Formula & Symmetry & Case & Functional & Remark & Highest Γ-point phonon frequency [cm-1] \\
\hline
ordered Sn₀.₅Ge₀.₅O₂ & I4̄m2 & [001] axis strained uniaxially by +2.4% & rigid-ion Morse (force field) & without LO-TO splitting & 841 \\